DFT results

Within r²SCAN+rVV10, a C atom (in C10H10LaO3; bonded to H, 2 C and La; C-C 1.42 to 1.51 Å, C-La 2.68 Å) of the adsorbed product of the step O-La(C5H5)2* + O3 → O-La(C5H5)(C5H5O3)* (earlier: LaCp3 binds at O-H and loses Cp as CpH) on α-cristobalite SiO2(101) with 4.9 single silanols per nm² (coverage 0.61 per nm²) (remark: the product may have lower forms) is found to have a r(C-H) of 1.09 Å and a height z (z = 0 at the top heavy atom of the adsorbate-free surface) of 2.6 Å.